Formula & Space group & Case & Functional & Lattice constant a [Å] & Lattice constant b [Å] & Lattice constant c [Å] & Density [g/cm³] & Mean distance to the nearest neighbour [Å] & Shortest distance from C to its first shell of neighbours [Å] \\
\hline
CrTiCN & Pmmm, orthorhombic & (001) in-plane biaxial strain of -1.2% & PBE & 2.940 & 2.996 & 4.196 & 5.656 & 2.098 & 2.098 \\